Calculated properties

[r2SCAN meta-GGA] Pt₃Au₅ (space group Cmmm): plasma frequency = 6.38 eV, rms Fermi velocity = 7.54 ×10⁵ m/s, resistivity times mean free path = 9.78 ×10⁻¹⁶ Ω m², lowest plasma frequency = 6.09 eV, highest plasma frequency = 6.79 eV, resistivity times mean free path along best axis = 8.78 ×10⁻¹⁶ Ω m²
[r2SCAN meta-GGA] VW₂Ru₉ (space group P4/mmm): formation energy = -0.04 eV/atom
[r2SCAN meta-GGA] K₃Mg₂F₇ (space group I4/mmm): r2SCAN gap without the coupling = 7.68 eV
[r2SCAN meta-GGA] La₂PdPt₂ (space group Immm): formation energy = -1.10 eV/atom
[r2SCAN meta-GGA] Y₃RhGa₃Sn₂ (space group P-62m): unscreened plasma energy of free electrons = 3.08 eV, least unscreened plasma energy over polarisations = 3.00 eV, lowest plasmon = 14.24 eV, sunlight absorbed by an opaque piece = 48 %, daylight through a 10 nm film = 17 %, width of hyperbolic range = 0.00 eV
[r2SCAN meta-GGA] Ti₅Sn₃N (space group P6₃/mcm): unscreened plasma energy of free electrons = 2.27 eV, least unscreened plasma energy over polarisations = 1.91 eV, lowest plasmon = 15.71 eV, sunlight absorbed by an opaque piece = 48 %, daylight through a 10 nm film = 26 %, width of hyperbolic range = 0.00 eV
[r2SCAN meta-GGA] YbPtGa (space group Pnma): resistivity times mean free path along worst axis = 24.0 ×10⁻¹⁶ Ω m²
[r2SCAN+rVV10] Ba₂LaSe₃ (space group P-3m1): mean Bader charge (Ba) = 1.36 e, mean Bader charge (La) = 1.68 e, mean Bader charge (Se) = -1.46 e